DFT results

Within r2SCAN+rVV10, the reaction O-SiH(NMe2)2* + NH2 → O-SiH(NMe2)(NMeCH2)* + NH3 (hydrogen abstraction by a radical; following O-H* + SiH(NMe2)3 → O-SiH(NMe2)2* + HNMe2; the grafted Si is bonded to one O of the surface) on α-cristobalite SiO2(101) with 4.9 single silanols per nm² (1.63 nm² cell) is found to have an E$_{HOMO}$ − E$_{vac}$ of the slab after the reaction step with any gaseous product removed of -3.66 eV, an E$_{LUMO}$ of the reacted slab vs. vacuum (any gas-phase product removed) of -1.32 eV and a change in outward dipole moment per cell from the pre-reaction to the post-reaction surface (any gaseous product removed) of -0.21 e Å. Within r2SCAN+rVV10, the etch step (*Si)2(*SiF)SiF + NH3(g) → (*Si)2(*SiF)Si(NH2) + HF(g) (NH3 replacing F) on (2×1) Si(100) with one fluorine atom chemisorbed on each atom of the surface dimers (1.18 nm² slab model) (remark: its k-points omit Γ, so the gap may be too wide) is found to have a highest occupied orbital energy of the initial slab on the absolute vacuum scale of -6.77 eV, a slab LUMO energy vs. vacuum before the reaction step of -5.34 eV, an E$_{HOMO}$ − E$_{vac}$ of the slab (after the step, any gaseous product desorbed) of -6.22 eV and an E$_{LUMO}$ − E$_{vac}$ of the slab (after the step, any gaseous product desorbed) of -4.79 eV.